DFT results

Crystal & System & Functional & Remark & Thermodynamically stable charge state with EF at the valence band maximum of amorphous Al2O3 [e] & Thermodynamically stable charge state for EF at the a-Al2O3 CBM [e] \\
\hline
H_i point defect near the interface of a-Al2O3 on a-SiO2 & z = 1.5 Å into a-SiO2 (z = 0 at interface 2), nearest bonded atoms 1 O at q = +1 and 1 Al at q = -1 & HSE & one site in one model; shallow levels aren't counted & 1 & -1 \\